Calculated properties

With PBE+D3(BJ), we obtain for MoTiSSe3 in P3m1 a density of states within about 0.4 eV of the Fermi energy of 0.273 states/eV per atom.

Calculations on a neutral S monovacancy (V_S) (site 4 of 4) in ordered SnS1.25Se0.5Te0.25 in Cm (24-atom cell, from the pure elements) with PBE yield a formation energy of 1.01 eV.

With WC, we obtain for manganese bismuth(11-20) surface in P63/mmc (4.2 Å film) a density of states within about 0.2 eV of the Fermi energy of 0.657 states/eV per atom, a spin polarization near the Fermi level of 3.77 % and a maximum site-projected spin moment of 3.665 μB.

Calculations on SnGa(10-10) surface in P63/mmc (3.8 Å film) with LDA yield a WF of 4.37 eV.

With PBE, we obtain for a P-for-Ge substitution (P_Ge) (next to 4 Ge) in ordered Ge0.4Si0.6 in C2/m (1 in 12) a substitutional energy of 0.39 eV.

With rev-vdW-DF2, we obtain for P substituting for S (site 3 of 3) in W2S3Te in P3m1 (1 in 12) a cell length a of 3.268 Å, a lattice parameter c of 12.62 Å, an average nearest-neighbor distance at the 3-coordinate dopant site of 2.448 Å and a ΔV/V (per-atom volumes) of -0.750 %.

Measurements on bulk LiNbO3 (R3c) find a smallest direct gap of 4.0 eV (single crystal, 298 K, direct transition). Calculations on the (0001) surface of ilmenite-type LiNbO3 in R-3 (18.9 Å film) with PW91 yield a calculated E_g^dir of 3.822 eV.

With r²SCAN, we obtain for a sheet of BP in P63/mmc (5 layers) an EA of 5.18 eV.